crystal  space group  case  theory  remark  result
bridgmanite (MgSiO3)  -  Ge_Mg, 1 out of 8  mBEEF  doubtful: it includes the strain energy of another functional's geometry  substitution energy 6.18 eV
tetragonal calcium cobalt silicide CaCoSi  P4/nmm  (100) facet, 13.5 Å thick layer  LDA  -  work function 3.54 eV